Computed values

Task: estimate the DFT-PBEsol result for a neutral Ti vacancy (next to 1 C and 5 N) in Ti4CN3 in Cmmm (32-atom cell).
Answer: density of states within about 0.4 eV of the Fermi energy 0.302 states/eV per atom

Task: estimate the TPSS result for TaVTe8 in P422.
Answer: density of states within about 0.4 eV of the Fermi energy 0.315 states/eV per atom, spin polarization near EF -0.15 % and largest atomic spin magnetic moment 0.889 Bohr magnetons

Q: What does PW91 give for an Al dopant on a Ga site in Cu1 Ga1 Se2 in P3m1 (1 in 9)?
A: The density of states within about 0.4 eV of the Fermi energy is 0.174 states/eV per atom.

Q: What does SCAN give for Ga2 Sr1 in P6/mmm?
A: The density of states within about 0.4 eV of the Fermi energy is 0.416 states/eV per atom.

Task: estimate the DFT-PBE result for a Hg dopant on an In site in Fe1 In2 Mn1 O6 in P-6m2 (1 in 6) (remark: not the ground state).
Answer: density of states within about 0.4 eV of the Fermi energy 0.318 states/eV per atom, spin polarization near EF 1.78 %, net spin magnetic moment per cell 23.62 Bohr magnetons and largest atomic spin magnetic moment 3.090 Bohr magnetons

Q: What does DFT (r2SCAN) give for WMoAl10 in P312?
A: The density of states within about 0.4 eV of the Fermi energy is 0.176 states/eV per atom.

Q: What does DFT (r2SCAN) give for N2 Nb1 Zr1 in P-6m2?
A: The density of states within about 0.4 eV of the Fermi energy is 0.377 states/eV per atom.

Task: estimate the TPSS result for B1 Co1 Mo1 in P-62m.
Answer: density of states within about 0.4 eV of the Fermi energy 0.766 states/eV per atom, spin polarization near EF -9.65 % and largest atomic spin magnetic moment 0.260 Bohr magnetons

Task: estimate the MS2 result for a neutral Pt-on-Ru antisite in RuPt2 in Immm (27-atom cell).
Answer: density of states within about 0.4 eV of the Fermi energy 1.337 states/eV per atom

Q: What does DFT-PBE give for Hf1 Nb1 V4 in R-3m (remark: doubtful)?
A: The density of states within about 0.4 eV of the Fermi energy is 1.480 states/eV per atom.

Q: What does WC give for C2 Hg1 Tl2 in P-3m1?
A: The density of states within about 0.4 eV of the Fermi energy is 0.519 states/eV per atom.

Task: estimate the r²SCAN+SOC result for Bi1 Se1 Th1 in P4/nmm.
Answer: density of states within about 0.4 eV of the Fermi energy 0.615 states/eV per atom